First-principles data

crystal, symmetry, case, method, remark, result
reaction Ni(CH2CHCH2)(Cp)* → Ni(CH2CHCH2)* + (Cp)* on Ni/Si-terminated NiSi(111) precovered with 2.6 Si per nm², -, surface cell area 1.16 nm², harmonic transition-state theory on optB88-vdW//rev-vdW-DF2, "the same calculation in rev-vdW-DF2 missed its lab check on clean surfaces' barriers; DFT didn't follow the whole path; may be too fast, as any rise to the separated fragments isn't counted", log10 of the forward rate constant in s⁻¹ (200 °C) 4.4; log10 of the forward rate constant in s⁻¹ (300 °C) 5.9; log10 of the forward rate constant in s⁻¹ (400 °C) 7.1
B_Si near the Si4O5N2/Si(001) interface, -, "1.1 Å deep in Si, measured from interface 1", TASK, one site in one model; a metastable level in HSE06; the same calculation in HSE06 missed its lab check, transition level above valence band of Si (+1/0) 0.54 eV; transition level above valence band of Si (0/-1) 0.13 eV
bare W(110) slab, -, "reacted WCl6 (split into Cl4W (on W) and 2 × Cl (on W)), adsorbed at a surface density of 0.88 × 10¹⁴ per cm²", r2SCAN on r2SCAN+rVV10 geometries, other products may be lower, work function with the adsorbate 4.42 eV
orthorhombic HfO2, Pca21, "W incorporated on the Hf sublattice (W_Hf), charge -1, spin 3/2, about C1 symmetry, nucleus: O with 3 Hf at 2.03 to 2.12 Å, 2.79 Å from the atom with the most spin", HSE06 hybrid DFT, the electron may be partly the host's own, principal ¹⁷O hyperfine value (smallest in size) -9.40 MHz; principal ¹⁷O hyperfine value (middle in size) -9.47 MHz; principal ¹⁷O hyperfine value (largest in size) -12.7 MHz; core-polarization part of the isotropic ¹⁷O hyperfine coupling 0.55 MHz
cation-codoped polar orthorhombic HfO2 containing Ba (3.12% of cation sites) and W (3.12% of cation sites), -, "unstressed, one Hf30BaWO64 special quasi-random structure, single-domain, long axis labelled 1, positive 3 along the polarization relative to the fluorite parent phase", DFT-LDA, not checked against measurements, "piezoelectric constant d33 -3.2 pm/V; piezoelectric constant d31 -3.2 pm/V; piezoelectric constant d32 -1.1 pm/V; piezoelectric constant d15 -1.9 pm/V; piezoelectric constant d24 8.7 pm/V; piezoelectric constant d33,f of a clamped film (along c) -4.71 pm/V"
Ti_i in amorphous Ga2O3, -, "+4 charge state, Fermi level at the middle of the gap, averaged over supercells using the most stable site in each", r2SCAN+rVV10 on r2SCAN geometries, not checked against measurements; a learned potential made the glass, solution energy (against bulk Ti) -7.04 eV; solution energy (against a free Ti atom) -11.91 eV
cubic CSi, F-43m, "Nb on Si's site at the perfect screw dislocation, Burgers vector 1/2⟨110⟩, line along ⟨110⟩, core structure: glide set, reconstructed with a double period, one defect per 12.3 Å of line", r2SCAN meta-GGA, -, "distance from Nb to its nearest atom (at the core, charge +1) 1.97 Å; Löwdin charge of Nb (at the core, charge +1) 1.19 e; distance of its best site from the core's centre (charge +1) 3.1 Å; excess Voronoi volume of its best site in the clean core (charge +1) 2.7 %"
Ruddlesden-Popper Sr5Ti4O13 with 2 Sr replaced by Ba per 2 formula units, -, "lowest arrangement found, stress-free, space group Cm, the ideal Ruddlesden-Popper cell's axes a ≤ b", PBEsol on r2SCAN+rVV10 geometries, not checked against measurements, mean Born effective charge of Ti along a 7.10 e; mean Born effective charge of Ti along b 7.10 e; mean Born effective charge of Ti along c 6.36 e; mean Born effective charge of O along a -3.16 e; mean Born effective charge of O along b -3.16 e; mean Born effective charge of O along c -2.99 e
diamond (C), -, "substitutional Au (Au_C), overall spin moment 2 μB when the defect charge is -1, 1 μB when it is -2", HSE06 hybrid DFT, such values missed their lab check, "relaxation energy (charge -1, from the geometry of charge -2) 0.15 eV; Huang Rhys factor (charge -1, from the geometry of charge -2) 5.2; effective phonon energy (charge -1, along the -1/-2 configuration coordinate) 28 meV; relaxation energy (charge -2, from the geometry of charge -1) 0.14 eV; Huang Rhys factor (charge -2, from the geometry of charge -1) 4.8; effective phonon energy (charge -2, along the -1/-2 configuration coordinate) 30 meV"
amorphous Ga-Zn oxide (Ga:Zn = 1:2), -, "O atom (neighbours Ga at 1.77 Å (which has 3 O), Zn at 1.98 Å (4 O), Zn at 2.04 Å (4 O); 3.35 Å from the defect) at an O vacancy (charge +2; the missing O was bonded to 1 Ga and 2 Zn; nearest metals Zn at 1.7 Å, Ga at 2.6 Å, Zn at 3.1 Å, Zn at 3.2 Å and Ga at 3.3 Å)", r2SCAN meta-GGA, "not checked against measurements; a learned potential made the glass; without the cell's charged background, about 0.2 eV higher per unit of positive charge; with the core hole its sign may differ", initial-state O 1s binding-energy shift (relative to its element's mean in the defect-free film) 0.53 eV; initial-state O 1s binding-energy shift (relative to the same atom without the defect) 0.67 eV
added sulfur atom in amorphous WSi2, -, "averaged over cells, most stable site half occupied in equilibrium with ideal triplet S2 gas", r2SCAN meta-GGA, "not checked against measurements; a most stable site has a host atom moved to another place, and a lower one may have been missed; a learned potential made the glass", log10 of the gas pressure in bar (25 °C) -13.3; log10 of the gas pressure in bar (100 °C) -8.6; log10 of the gas pressure in bar (400 °C) -0.3
near-interfacial H_i defect in the a-Al2O3/single-layer MoS2 heterostructure, -, "d = 5.7 Å from interface 2 into a-Al2O3, bonding: 1 O (q = +1), 2 Al (q = -1)", HSE06+D3(BJ), one site in one model; one charge is only metastable; its depth differs with its charge; this method missed its lab check; includes rebonding, mass-weighted displacement ΔQ between the charge states (+1/-1) 7.8 amu^½ Å
pristine Mo(110) after an uptake of 3.6 Br atoms nm⁻², -, "recoil ejection of MoBr from the surface, kick along the outward normal to the group MoBr as a whole with ligands that it shared with its neighbours, which has 10 Mo-Mo and 2 Br-Mo bonds to the surface and whose Mo lies 2.07 Å below the highest atom, 0.84 nm² cell at 0 K", PBEsol on r2SCAN geometries, the same calculation in r2SCAN missed its lab check on differences between elements' cohesive energies, frozen-atom removal energy (to take neutral MoBr far away with every atom frozen) 9.93 eV
product complex of the gas-phase ligand exchange Pt(CH3)2(cod) + AlI3 → Pt(CH3)(cod)I + Al(CH3)I2, -, "singlet; cod: 1,5-cyclooctadiene", ωB97X-D3(BJ), -, Al-C distance (bond that the reaction forms) 1.94 Å; Al-C Mayer bond order (bond that the reaction forms) 1.17
amorphous Si3N4 terminated with 4.3 F and 4.3 NH per nm², -, "N atom (bonded to 3 H, and to Si of the surface; donating an H bond to N) of intact adsorbed NH3, adsorbed at a surface density of 0.86 × 10¹⁴ per cm²", r2SCAN ΔSCF on r2SCAN+rVV10 geometries, "its lab check passed, but had no case like this; one small patch, and a learned potential made the glass; the surface is metastable, as it has a lower form", "core-level N 1s binding energy (from the vacuum level of the adsorbate-free surface, calibrated to one measured line) 406.23 eV; core-level N 1s binding-energy shift (relative to the substrate's own line) 3.42 eV; initial-state part of the N 1s shift (relative to the substrate's own line) 2.13 eV; final-state (screening) part of the N 1s shift (relative to the substrate's own line) 1.29 eV"
amorphous In2O3, -, "In atom (with a share of the trapped electrons; neighbours O at 2.16, 2.22, 2.27 and 2.33 Å; nearest metal In at 2.83 Å; 3.34 Å from the defect) at interstitial H (charge -1; as a hydroxyl; nearest metals In at 2.5 Å, In at 2.6 Å, In at 2.8 Å, In at 2.8 Å and In at 3.0 Å)", LAK ΔSCF on r2SCAN geometries, "not checked against measurements; a learned potential made the glass; it may ionize in a larger cell; metals trap two of the electrons, and in HSE06 such forms are almost never as stable as charge +1; includes a lasting rearrangement of the glass; without the cell's charged background, about 0.2 eV higher per unit of positive charge", core-level In 3d binding-energy shift (relative to its element's mean in the defect-free film) -0.33 eV